Computed values

Ag2CdGeTe3Se (Cm) was studied in r²SCAN, where its compression modulus equals 44 GPa. Within r²SCAN, NbTaCo3Ir (R3m) (remark: doubtful) is found to have a compression modulus of 230 GPa.